ordered ZnS0.75Se0.25 (P3m1) | GGA-PBE | hole mass (harmonic mean over directions): 0.396 m_e
ZnSr2TeO6 (C2/m), biaxial ε_∥ = +1.5%, (001) plane | PBE+D3 (remark: doubtful) | hole mass (harmonic mean over directions): 1.894 m_e
Ga5Al3Se8 (P3m1), +2% biaxial strain in the (0001) plane | PBE+D3 | hole mass (harmonic mean over directions): 0.234 m_e
ordered Mg0.375Cd0.375Zn0.25S (C2/m), under 3 GPa pressure | vdW-DF-cx | hole mass (harmonic mean over directions): 0.526 m_e
Cs2PbCdBr6 (Pmm2) | GGA-PBE | hole mass (harmonic mean over directions): 0.413 m_e
Ga2AlP3 (I-4m2) | GGA-PBEsol | hole mass (harmonic mean over directions): 0.252 m_e
BiTlBr4 (Cmmm) | GGA-PBE | hole mass (harmonic mean over directions): 0.513 m_e
Zr2PbBaO6 (P4/mmm) | mBJ (remark: doubtful) | hole mass (harmonic mean over directions): 1.753 m_e
Pb2ZrTiO6 (Amm2), +2% uniaxial strain along [100], other dimensions held | vdW-DF-C09 | hole mass (harmonic mean over directions): 0.558 m_e
Na2MoO4 (sodium molybdate) (Fd-3m), +1% uniaxial strain parallel to [001] | GGA-PBEsol (remark: doubtful: two programs disagree under PBEsol) | hole mass (harmonic mean over directions): 5.866 m_e
Ge2Sb2Se2Te3 (Cm) | GLLB-SC | hole mass (harmonic mean over directions): 0.281 m_e
WMoSe2Te2 (P-6m2), +1% biaxial strain in the (0001) plane, other dimensions held | LDA (remark: doubtful) | hole mass (harmonic mean over directions): 0.973 m_e
SnZrPb2O6 (Amm2), biaxial ε_∥ = -2.25%, (100) plane | GGA-PBE | hole mass (harmonic mean over directions): 0.532 m_e
In2MgH8 (P-3m1) | r2SCAN+rVV10 | hole mass (harmonic mean over directions): 1.143 m_e
ordered Mg0.125Hg0.375Zn0.5S (Pm) | LDA | hole mass (harmonic mean over directions): 0.278 m_e
Sc2Ge2Se5 (P-3m1) | rev-vdW-DF2 | hole mass (harmonic mean over directions): 0.673 m_e
Al3GaIn2N6 (Cm), biaxial ε_∥ = -0.75%, (001) plane | GGA-PBE (remark: doubtful) | hole mass (harmonic mean over directions): 0.596 m_e
Sr2H3I (P-3m1), +1% uniaxial strain parallel to [1-100] | r²SCAN | hole mass (harmonic mean over directions): 0.375 m_e
MgCdAl4O8 (F-43m) | GGA-PBE (remark: doubtful) | hole mass (harmonic mean over directions): 1.070 m_e
rutile-type CaBr2 (P42/mnm), at 1 GPa | GGA-PBE | hole mass (harmonic mean over directions): 1.671 m_e
Al2BiLaO6 (I-42m) | GGA-PBE (remark: doubtful) | hole mass (harmonic mean over directions): 1.401 m_e
ordered Sn0.1Si0.4Ge0.5 (I-4), -1.6% uniaxial strain parallel to [001] | GGA-PBEsol (remark: doubtful: the gap is so narrow that the bands may be inverted) | hole mass (harmonic mean over directions): 0.124 m_e
CrCsS2 (R-3m) | GGA-PBE | hole mass (harmonic mean over directions): 1.455 m_e | largest spin moment on one atom: 2.978 μB
HfCs2S3 (P2_1/m), -2.25% uniaxial strain parallel to [001] | GLLB-SC (remark: doubtful) | hole mass (harmonic mean over directions): 0.965 m_e